According to r2SCAN+rVV10, the band of the antisymmetric Si-C stretch of CH3 bonded to Si (mixed with the rock of CH3 bonded to Si; one mode per cell) at the reacting site before the step O-SiMe3* + ZnEt2 → O-ZnEt* + SiMe3Et (earlier: SiMe3(NMe2) binds at O-H and loses NMe2 as HNMe2) on hydroxylated α-cristobalite SiO2(101) (single silanols, 4.9 OH/nm²) (in-plane cell area of 1.6 nm²) (remark: such values missed their lab check in r2SCAN+rVV10; less sure, as it couples to atoms that were held) has a harmonic frequency ω of 694 cm-1 and a harmonic frequency ω of the deuterated analog (D for H) of 558 cm-1.